DFT results

MACE-MPA-0 (machine-learned potential) gives a neutral Ag vacancy in La2ScAg [P4mm] (32-atom cell, from the pure elements) a formation enthalpy of 1.3 eV.

HSE06 predicts that neutral Cu on the S site (Cu_S) in Cs2Cu2SSe [Amm2, no. 38] (36-atom cell, from the pure elements) has a formation enthalpy of 4.7 eV.

PBEsol predicts that neutral Zr on the Sc site (Zr_Sc) (6-fold site) in Sc2Zr3Zn2 [R3m, no. 160] (28-atom cell, from the pure elements) has a formation enthalpy of 0.4 eV.

r2SCAN+SOC predicts that a neutral P vacancy (V_P) in BaIr2BP [I4mm, no. 107] (25-atom cell, from the pure elements) (remark: doubtful: it includes the strain energy of another functional's geometry) has a formation enthalpy of 2.9 eV.

r2SCAN+D4 gives a neutral Au-on-Se antisite in Cs5AuO2Se [P4/mmm] (36-atom cell, from the pure elements) (remark: doubtful: it includes the strain energy of another functional's geometry) a formation enthalpy of 3.4 eV.

PBEsol gives a neutral Zn vacancy (V_Zn) in Cd2HgZnSe4 [P-4m2, no. 115] (32-atom cell, from the pure elements) a formation enthalpy of 3.0 eV.

r2SCAN predicts that a neutral O interstitial in Mg4TiSiO8 [C2/m] (28-atom cell, from the pure elements) has a formation enthalpy of 1.2 eV.

N12 gives a neutral Sc vacancy (V_Sc) in ScPd5Si [P4/mmm, no. 123] (28-atom cell, from the pure elements) (remark: doubtful: it includes the strain energy of another functional's geometry) a formation enthalpy of 5.0 eV.

BEEF-vdW predicts that neutral In on the Pt site (In_Pt) (site 2 of 3) in La2Pt4InSi3 [P-4m2, no. 115] (30-atom cell, from the pure elements) (remark: doubtful: it includes the strain energy of another functional's geometry) has a formation enthalpy of 2.0 eV.

PBEsol gives a neutral Ta-on-Ge antisite (next to 1 Ge, 3 Hf and 5 Ta) in Hf2Ta3Ge4 [P21/c] (36-atom cell, from the pure elements) a formation enthalpy of 3.4 eV.

r2SCAN+SOC predicts that a neutral N vacancy (V_N) (4-fold site) in Ca5TaN4F2 [Amm2, no. 38] (36-atom cell, from the pure elements) (remark: doubtful: it includes the strain energy of another functional's geometry) has a formation enthalpy of 3.3 eV.

MS-PBEl gives a neutral O vacancy (V_O) (next to 1 Cu and 2 Si) in CuGaSi2O6 [R3, no. 146] (40-atom cell, from the pure elements) (remark: doubtful: it includes the strain energy of another functional's geometry) a formation enthalpy of 3.7 eV.

PBEsol+D3(BJ) predicts that a neutral S vacancy (V_S) in Zn4STe3 [P1, no. 1] (32-atom cell, from the pure elements) (remark: doubtful: it includes the strain energy of another functional's geometry) has a formation enthalpy of 4.1 eV.

HSE06 gives neutral N in an interstitial position (N_i) in BaSr [P6_3/mmc, no. 194] (36-atom cell, Ba-rich) (remark: doubtful: it includes the strain energy of another functional's geometry) a formation enthalpy of -1.0 eV.

r2SCAN gives neutral vanadium on the Ta site (next to 1 Hf, 3 Ta and 12 V) in HfTa3V8 [P3m1, no. 156] (36-atom cell, from the pure elements) a formation enthalpy of 0.8 eV.

PBEsol gives a neutral Ni vacancy (V_Ni) in Fe7Pt3Ni2 [P2/m, no. 10] (24-atom cell, from the pure elements) a formation enthalpy of 2.1 eV.